Crystal & Case & Functional & Remark & Average energy of the lowest Ti d-like level in the conduction band referenced to the VBM [eV] & Bottom edge of the lowest conduction-band Ti d level, measured from the VBM [eV] & Upper band edge of the lowest Ti d-like conduction-band state above the valence band maximum [eV] & Filling of the lowest Ti d level in the conduction band [%] & Ti character of the lowest Ti d-derived conduction-band level [%] \\
\hline
Ti-doped 4H-SiC (P6₃mc, 1.56% of Si sites substituted, 7.6×10²⁰ cm⁻³) & ordered neutral k-site dopants, 4 C neighbors, undoped-host lattice (r2SCAN), site sym. 3m, w/o SOC & HSE06 on r2SCAN geometries & not checked against measurements; another form is close in energy, and other methods may prefer it & 3.63 & 3.46 & 3.81 & 0.0 & 65 \\